DFT results

PET-MAD-S 1.6 (machine-learned potential) gives a neutral native Se interstitial (Se(i)) in NaCl-type yttrium monoselenide (32-atom cell, Y-rich) a formation energy of 5.99 eV.
PBEsol predicts that a neutral H interstitial (H(i)) in barium palladium fluoride (BaPdF4) (space group I4/mcm) (24-atom cell, from the pure elements) (remark: doubtful: it includes the strain energy of another functional's geometry) has a formation energy of 0.29 eV.
r2SCAN predicts that a neutral B interstitial (B(i)) in Ag2CuAl9 intermetallic (space group P4/mmm) (24-atom cell, from the pure elements) has a formation energy of 0.60 eV.
LAK gives a neutral Ir vacancy in Li2IrIn (space group F-43m) (32-atom cell, from the pure elements) (remark: doubtful: it includes the strain energy of another functional's geometry) a formation energy of 0.51 eV.
r2SCAN predicts that a neutral native N interstitial (N(i)) in N8Si5Zr (space group I-4) (28-atom cell, from the pure elements) (remark: doubtful: it includes the strain energy of another functional's geometry) has a formation energy of 2.40 eV.
vdW-DF gives a neutral missing Tl atom (v(Tl)) (next to 1 Al, 9 Mg and 2 Tl) in Mg17Tl6Al6 intermetallic (space group C2) (29-atom cell, from the pure elements) (remark: doubtful: it includes the strain energy of another functional's geometry) a formation energy of -1.08 eV.
PBE gives a neutral Hg antisite on the Mg site (Hg(Mg)) (site 1 of 2) in ordered Mg0.75Hg0.25O (space group Cmmm) (32-atom cell, from the pure elements) (remark: doubtful) a formation energy of 5.17 eV.
PBEsol gives a neutral missing Cd atom (v(Cd)) (site 2 of 2) in ordered Mg0.25Cd0.5Zn0.25O (space group R3m) (32-atom cell, from the pure elements) a formation energy of 4.84 eV.
PET-OMat-S (machine-learned potential) gives a neutral native Si interstitial (Si(i)) in NiP4Si3 (space group I-42m) (32-atom cell, from the pure elements) a formation energy of 3.03 eV.
PBEsol gives a neutral Sc antisite on the In site (Sc(In)) (site 1 of 3) in ordered Sc0.5In0.5N (space group Pmm2) (24-atom cell, from the pure elements) a formation energy of -4.65 eV.
MACE-MPA-0 (machine-learned potential) gives a neutral Zn vacancy in ZnCd3O4 (space group P-43m) (32-atom cell, from the pure elements) a formation energy of 4.87 eV.
r2SCAN gives a neutral Sn antisite on the Pb site (Sn(Pb)) in lead tin telluride (PbSnTe2) (space group P-1) (32-atom cell, from the pure elements) (remark: doubtful: it includes the strain energy of another functional's geometry) a formation energy of 0.53 eV.
PET-OMat-S (machine-learned potential) predicts that a neutral missing C atom (v(C)) (next to 4 Hf and 2 Zr) in C3Hf3NZr (space group Pmmm) (32-atom cell, from the pure elements) has a formation energy of 1.66 eV.
PET-OMat-S (machine-learned potential) predicts that a neutral H interstitial (H(i)) in α-cristobalite silicon dioxide (24-atom cell, Si-rich) has a formation energy of 2.44 eV.
PBE+D3(BJ) gives a neutral Li vacancy (site 1 of 2) in Li2Zn (space group Cm) (27-atom cell, Zn-rich) (remark: doubtful: it includes the strain energy of another functional's geometry) a formation energy of 0.83 eV.
PET-OMat-S+D3(BJ) (machine-learned potential) gives a neutral Zn antisite on the P site (Zn(P)) in AsMg2PZn (space group P3m1) (30-atom cell, from the pure elements) a formation energy of 2.86 eV.